Mg-substituted polar orthorhombic Hf<sub>0.5</sub>Zr<sub>0.5</sub>O<sub>2</sub> with Mg on 6.25% of cation sites and 3.12% of the O sites vacant to compensate it, (111) thin film, in-plane biaxial strain 0%, one Hf<sub>15</sub>Zr<sub>15</sub>Mg<sub>2</sub>O<sub>62</sub> quasirandom supercell, homogeneous ferroelectric switching with the path passing through the tetragonal polymorph by r2SCAN (remark: the same calculation in r2SCAN+rVV10 missed its lab check; the tetragonal structure is distorted; real films switch at far lower fields) => ideal coercive field from the steepest point of the switching energy profile, forward 10.4 MV/cm, intrinsic E<sub>c</sub> from the steepest slope of the path (backward) 9.2 MV/cm
aqueous Ge(OH)-OGeOH + H<sub>2</sub>O<sub>2</sub> reaction (Ge–O cleaved, etchant O–O bond preserved, GeO cluster model), 3 additional explicit water molecules, 1 M etchant, associative mechanism by LC-ωPBE-D3(BJ)/SMD//B3LYP-D4 (remark: this method missed its lab check; the change with temperature is unreliable) => lg(k/s⁻¹) per bond from Eyring theory at 80 °C and c(etchant) = 1 mol/L 6.7
wurtzite AlN co-doped with Ga (16.7% of cation sites) and Gd (16.7% of cation sites), stress-free, single Al<sub>32</sub>Ga<sub>8</sub>Gd<sub>8</sub>N<sub>48</sub> special quasirandom structure, lowest-barrier path found without constraints for polarization reversal in 48 formula units by r2SCAN+rVV10 (remark: not checked against measurements) => activation barrier for ferroelectric switching 69.4 meV per formula unit
reaction MoCp2Cl2(g) + 5/4 (CH3)2NNH2(g) → Mo(s) + 7/4 CpH(g) + 5/4 CH3NCH2(g) + 5/4 HCN(g) + 2 HCl(g) by CCSD(T) with measured sublimation enthalpies => ΔH(298 K) of reaction 2.11 eV
amorphous Ga-Zn mixed oxide with a molar Ga-to-Zn ratio of 2:1, Ga atom (bonded to 5 O; 3.13 Å from the defect) at interstitial H (charge -1; as H on metal; nearest metals Ga at 1.6 Å, Zn at 2.1 Å, Ga at 2.3 Å, Ga at 2.9 Å and Ga at 3.1 Å) by r2SCAN (remark: such values missed their lab check; a learned potential made the glass; usually not the lowest form at this charge; includes a lasting rearrangement of the glass; the sign means little, as η is near 1) => ⁷¹Ga quadrupole coupling constant (C_Q) -24.2 MHz, EFG tensor asymmetry 0.90
Al(N(CH3)2)Br adsorbed on Al-terminated D023-ZrAl3(110) by optB88-vdW//rev-vdW-DF2 (remark: the same calculation in rev-vdW-DF2 missed its lab check) => formation energy referenced to solid Al and gas-phase HBr, CH<sub>4</sub>, NH<sub>3</sub> and H<sub>2</sub> -1.65 eV
single V atom adsorbed on bare Si(100) in the p(2×2) asymmetric-dimer reconstruction by r2SCAN+rVV10 (remark: functionals disagree on its spin) => nearest-neighbor Si distance at the saddle point of the minimum-barrier hop 2.44 Å, elevation above the unadsorbed surface's outermost atom at the activated state of the easiest hop 1.26 Å, q<sub>Bader</sub> at the saddle point of the easiest hop 0.77 e, abs(m<sub>s</sub>) of the adatom from Hirshfeld partitioning, saddle point of the lowest-barrier hop 3.03 Bohr magnetons
Y/Ta co-substituted Pca2₁ HfO<sub>2</sub> (Y on 6.25% of cation sites, Ta on 6.25% of cation sites), (001) thin film, +2% epitaxial strain, one Hf<sub>28</sub>Y<sub>2</sub>Ta<sub>2</sub>O<sub>64</sub> SQS supercell, lowest unconstrained path found for ferroelectric switching of 32 f.u. by r2SCAN+rVV10 => volume per cation site (TS) 34.53 Å^3, computed energy band gap (at the transition state) 4.3 eV